Calculated properties

[HISS] As dangling bond (backed by two Ga) with S in place of the As near the interface of Al2O3 on As-terminated GaAs(001), top interface Al2O3/GaAs(001) with As termination, no. 1, 0.7 Å on the GaAs side (remark: one site in one model; one charge is only metastable; the carrier is trapped on other atoms nearby; the same calculation in HSE06 missed its lab check): +2/+1 CTL relative to the GaAs VBM = -0.14 eV
[HSE06 hybrid DFT] an As vacancy near the interface of HfO2 on GaAs(110), 0.9 Å into the GaAs from interface 1, the upper (110) face of GaAs against HfO2, at a site bonded to 3 Ga + 1 Hf (remark: one site in one model; a metastable level; this method missed its lab check): +3/+2 CTL relative to the GaAs VBM = 0.29 eV, energy from the +3/+2 defect transition level up to the GaAs CBM = 0.96 eV, E(+3/+2) − E_V, with E_V of amorphous HfO2 = 3.77 eV, depth of the (+3/+2) defect level below the conduction band edge of amorphous HfO2 = 1.78 eV
[HSE06 hybrid DFT] As vacancy in the interfacial region of pseudomorphic In0.5Ga0.5P on GaAs(001), 7.7 Å deep in GaAs, measured from interface 1, 4-fold coordinated by Ga (remark: one site in one model; a metastable level; this method missed its lab check): +3/+2 CTL relative to the GaAs VBM = 0.09 eV, energy from the +3/+2 defect transition level up to the GaAs CBM = 1.16 eV, +3/+2 CTL relative to the In0.5Ga0.5P VBM = 0.44 eV, energy from the +3/+2 defect transition level up to the In0.5Ga0.5P CBM = 1.31 eV, +1/0 CTL relative to the GaAs VBM = 0.75 eV, energy from the +1/0 defect transition level up to the GaAs CBM = 0.50 eV